{"compound": "Co5Ir", "space_group": "P-62m", "method": "r²SCAN", "mean Bader charge (Co) [e]": 0.16, "mean Bader charge (Ir) [e]": -0.81}
{"compound": "Hf2Ti3TaN6", "space_group": "C2/m", "method": "r²SCAN", "mean Bader charge (Hf) [e]": 2.10, "mean Bader charge (Ti) [e]": 1.78, "mean Bader charge (Ta) [e]": 1.95, "mean Bader charge (N) [e]": -1.92}
{"compound": "AcBN2", "space_group": "P-1", "method": "r²SCAN", "mean Bader charge (Ac) [e]": 2.10, "mean Bader charge (B) [e]": 2.20, "mean Bader charge (N) [e]": -2.15}
{"compound": "K2ScCrO4", "space_group": "P2/m", "method": "r²SCAN+U", "mean Bader charge (K) [e]": 0.81, "mean Bader charge (Sc) [e]": 2.06, "mean Bader charge (Cr) [e]": 1.82, "mean Bader charge (O) [e]": -1.37}
{"compound": "BiAsO4", "space_group": "P21/c", "method": "r²SCAN", "mean Bader charge (Bi) [e]": 2.13, "mean Bader charge (As) [e]": 2.81, "mean Bader charge (O) [e]": -1.23}
{"compound": "LaGdO2Cl2", "space_group": "P4mm", "method": "r²SCAN", "mean Bader charge (La) [e]": 2.12, "mean Bader charge (Gd) [e]": 2.15, "mean Bader charge (O) [e]": -1.35, "mean Bader charge (Cl) [e]": -0.79}
{"compound": "Sr4Pd", "space_group": "I4/mmm", "method": "r²SCAN+rVV10", "mean Bader charge (Sr) [e]": 0.66, "mean Bader charge (Pd) [e]": -2.64}
{"compound": "La4RhSn", "space_group": "C2/c", "method": "r²SCAN", "mean Bader charge (La) [e]": 0.96, "mean Bader charge (Rh) [e]": -2.08, "mean Bader charge (Sn) [e]": -1.75}
{"compound": "Ti3V3Au2", "space_group": "Pmm2", "method": "r²SCAN", "mean Bader charge (Ti) [e]": 1.02, "mean Bader charge (V) [e]": 0.49, "mean Bader charge (Au) [e]": -2.26}
{"compound": "NiPdSi2", "space_group": "Pmc21", "method": "r²SCAN", "mean Bader charge (Ni) [e]": -0.47, "mean Bader charge (Pd) [e]": -0.65, "mean Bader charge (Si) [e]": 0.56}
{"compound": "Sc5MnIr6", "space_group": "Immm", "method": "r²SCAN", "mean Bader charge (Sc) [e]": 1.63, "mean Bader charge (Mn) [e]": 0.89, "mean Bader charge (Ir) [e]": -1.50}
{"compound": "CdUF6", "space_group": "Fm-3m", "method": "r²SCAN+U", "mean Bader charge (Cd) [e]": 1.57, "mean Bader charge (U) [e]": 2.89, "mean Bader charge (F) [e]": -0.74}
{"compound": "Sr2Ca3P4", "space_group": "P2_1/c", "method": "r²SCAN", "mean Bader charge (Sr) [e]": 1.40, "mean Bader charge (Ca) [e]": 1.40, "mean Bader charge (P) [e]": -1.75}
{"compound": "VFe14Al", "space_group": "Cmmm", "method": "r²SCAN", "mean Bader charge (V) [e]": 0.84, "mean Bader charge (Fe) [e]": -0.15, "mean Bader charge (Al) [e]": 1.31}
{"compound": "TaWB", "space_group": "Cmcm", "method": "r²SCAN", "mean Bader charge (Ta) [e]": 1.27, "mean Bader charge (W) [e]": -0.16, "mean Bader charge (B) [e]": -1.11}
{"compound": "Li2MoBr6", "space_group": "R-3", "method": "r²SCAN+U+rVV10", "mean Bader charge (Li) [e]": 0.91, "mean Bader charge (Mo) [e]": 1.73, "mean Bader charge (Br) [e]": -0.59}